Simulation summary

Task: estimate the DFT (r2SCAN) result for a Ga atom (bonded to 4 O; 3.58 Å from the defect) at interstitial H (charge -1; as H on metal; nearest metals In at 1.8 Å, Zn at 1.9 Å, Zn at 2.1 Å, Zn at 2.3 Å and In at 3.2 Å) in amorphous InGaZnO4 quenched at 3 K/ps (remark: such values missed their lab check; a learned potential made the glass; usually not the lowest form at this charge; includes a lasting rearrangement of the glass).
Answer: gallium-71 quadrupolar coupling C_Q 17.3 MHz and η_Q 0.39